| Formula | Space group | Functional | Formation energy [eV per atom] |
|---|---|---|---|
| antiperovskite PdFe3N | - | r2SCAN meta-GGA | -0.15 |
| Ca3AsHCl2 | P4/mmm | r2SCAN+rVV10 | -1.78 |